formula & space group & case & functional & remark & result \\
\hline
TaRh & P4/mmm & - & BEEF-vdW & - & DOS within ~0.2 eV of E$_F$ 0.794 states/eV per atom; Fermi-surface average of v$_F$ 5.909 10⁵ m/s; VRH shear modulus G 84.87 GPa; Young's modulus E in the Hill approximation 227.0 GPa; elastic stiffness coefficient c$_{11}$ 383.6 GPa; elastic stiffness coefficient c$_{12}$ 134.2 GPa \\
TaHfRu$_6$ & P4/mmm & - & GGA-PBEsol & - & DOS within ~0.2 eV of E$_F$ 1.192 states/eV per atom; VRH shear modulus G 114.1 GPa; Young's modulus E in the Hill approximation 301.1 GPa; elastic stiffness coefficient c$_{11}$ 377.1 GPa; elastic stiffness coefficient c$_{12}$ 229.7 GPa; elastic stiffness coefficient c$_{13}$ 227.8 GPa \\
ZnAl$_4$As$_4$S & R3m & - & AM05 & doubtful: it includes the strain energy of another functional's geometry & E$_f$ -0.5 eV/atom \\
La$_2$Sc$_3$In$_2$N$_7$ & R3m & - & r2SCAN+D3(BJ)+SOC & - & directionally averaged hole effective mass (harmonic mean) 0.785 m₀ \\
VZn$_3$ & Pm$\bar{3}$m & - & GGA-PBEsol & without LO-TO splitting & maximum zone-center phonon frequency (no LO-TO splitting) 277 cm⁻¹ \\
Ti4In3 & P6/mmm & - & GGA-PBEsol & - & lowest zone-center optical phonon frequency (negative if imaginary) 58.20 cm⁻¹ \\
ordered Ga$_{0.25}$Al$_{0.75}$P$_{0.25}$As$_{0.75}$ & Cm & under biaxial strain of -1% in the (010) plane & GGA-PBEsol & - & atomic volume 22 Å³/atom \\
CuCl$_3$ & C2/m & [001] axis strained uniaxially by -3.6% & r2SCAN+D3(BJ) & - & lattice constant a 5.961 Å; length of lattice vector b 10.33 Å; c-axis lattice parameter 5.762 Å; density ρ 3.325 g/cm^3; mean nearest-neighbour distance 2.324 Å; smallest first-neighbour distance of copper 2.321 Å \\
LiCu$_2$Si & Fm$\bar{3}$m & at p = 5 GPa & LDA & - & DOS within ~0.2 eV of E$_F$ 0.207 states/eV per atom; Fermi-surface average of v$_F$ 11.10 10⁵ m/s \\
AgInTeSe & P1 & - & GGA-PBEsol & - & K$_0$ 65 GPa \\
ordered Hg$_{0.25}$Zn$_{0.75}$S$_{0.75}$Se$_{0.25}$ & R3m & - & SOGGA & - & atomic volume 21 Å³/atom \\
Sc4La3BiO12 & P1 & -2% biaxial strain in the (001) plane & GGA-PBEsol & - & atomic volume 13 Å³/atom \\
ordered Cd$_{0.25}$Zn$_{0.75}$S$_{0.5}$Se$_{0.5}$ & P3m1 & - & Stillinger-Weber (force field) & without LO-TO splitting & maximum zone-center phonon frequency (no LO-TO splitting) 448 cm⁻¹ \\
AuIn$_2$Sn & I$\bar{4}$m2 & - & r²SCAN & - & atomic volume 24 Å³/atom \\
Ca$_4$TeO$_3$ & Pm$\bar{3}$m & - & HSE & - & computed band gap E$_g$ 3.5 eV \\
ZnSe (zinc selenide) & - & [111] axis strained uniaxially by -1.5% & PET-MAD-S 1.6 (machine-learned potential) & - & strain energy 1.788 meV atom⁻¹; uniaxial stress σ (positive in tension) -1.593 GPa \\
α-Ga2O3 & R-3c & - & GFN1-xTB (tight binding) & - & ΔE relative to C2/m 115.7 meV atom⁻¹ \\
Sc3CuGa5 & P-62m & - & LDA & - & E$_f$ -0.6 eV/atom \\
Ta$_3$Nb$_2$CN$_4$ & P$\bar{6}$m2 & - & LDA & - & DOS within ~0.2 eV of E$_F$ 0.307 states/eV per atom \\
BaCu$_2$GaGe & I$\bar{4}$m2 & - & r²SCAN & - & DOS within ~0.2 eV of E$_F$ 0.484 states/eV per atom; direction-averaged ω$_p$ 5.137 eV; free-carrier plasma energy in the ab plane 5.850 eV; ħω_p,c 3.274 eV; ρ$_{0λ}$ averaged over transport directions 13.34 10⁻¹⁶ Ω m²; basal-plane ρλ 10.42 10⁻¹⁶ Ω m² \\
MgCuAl & Imma & - & r2SCAN+D3(BJ)-ATM & - & DOS within ~0.2 eV of E$_F$ 0.205 states/eV per atom \\
SnPbGe$_2$ & P$\bar{4}$m2 & - & PET-OMAD-S (machine-learned potential) & - & VRH shear modulus G 17.23 GPa; Young's modulus E in the Hill approximation 45.67 GPa; elastic stiffness coefficient c$_{11}$ 72.17 GPa; elastic stiffness coefficient c$_{12}$ 23.01 GPa; elastic stiffness coefficient c$_{13}$ 35.77 GPa; elastic stiffness coefficient c$_{33}$ 58.72 GPa \\
MgPtSi & F-43m & - & GGA-PBEsol & - & lowest zone-center optical phonon frequency (negative if imaginary) 205.7 cm⁻¹ \\
Co$_4$Ti$_3$Al & Im$\bar{3}$m & same cell size and shape as Co$_4$Ti$_3$Fe & r²SCAN & without LO-TO splitting & maximum zone-center phonon frequency (no LO-TO splitting) 337 cm⁻¹ \\
rock salt scandium monoselenide & Fm$\bar{3}$m & under biaxial strain of -1% in the (001) plane & MACE-MPA-0 (machine-learned potential) & - & lowest zone-center optical phonon frequency (negative if imaginary) 191.7 cm⁻¹ \\
Cs$_3$H$_2$F & Immm & +1.5% biaxial (001) strain at constant perpendicular cell length & r²SCAN & - & computed band gap E$_g$ 3.2 eV \\
ZrNbV$_4$ & F$\bar{4}$3m & ε = +1% along [111], all other strain components zero & GGA-PBEsol & - & lowest zone-center optical phonon frequency (negative if imaginary) 169.3 cm⁻¹ \\
VMo3N4 & P-3m1 & - & MACE-MPA-0 (machine-learned potential) & - & elastic stiffness coefficient c$_{44}$ 182.6 GPa; Voigt-Reuss-Hill Poisson ratio ν$_{VRH}$ 0.299; aggregate compressional wave velocity V$_P$ 8.832 km s⁻¹; transverse elastic wave velocity in the polycrystal 4.726 km s⁻¹; Debye temperature derived from elastic moduli 736.2 K \\
BeZn3S4 & I-42m & - & HSE & - & computed band gap E$_g$ 3.9 eV \\
LiTlGeF$_6$ & P312 & - & PET-OMat-S (machine-learned potential) & - & elastic stiffness coefficient c$_{44}$ 10.13 GPa; Voigt-Reuss-Hill Poisson ratio ν$_{VRH}$ 0.330; aggregate compressional wave velocity V$_P$ 3.073 km s⁻¹; transverse elastic wave velocity in the polycrystal 1.550 km s⁻¹; Debye temperature derived from elastic moduli 204.1 K \\
ZnB2O4 (zinc metaborate) & Cccm & - & GGA-PBEsol & without LO-TO splitting & maximum zone-center phonon frequency (no LO-TO splitting) 1229 cm⁻¹ \\
ordered Sc$_{0.4}$In$_{0.2}$Ga$_{0.4}$N & C2/m & - & r²SCAN & - & conduction-band effective mass 0.59 m₀ \\